r2SCAN predicts that HfNb₂Mn [No. 71] has an orbital-resolved DOS at EF for Hf 5d (eV⁻¹ per Hf atom) of 0.47, an orbital-resolved DOS at EF for Nb 4d (eV⁻¹ per Nb atom) of 0.66 and an orbital-resolved DOS at EF for Mn 3d (eV⁻¹ per Mn atom) of 0.63.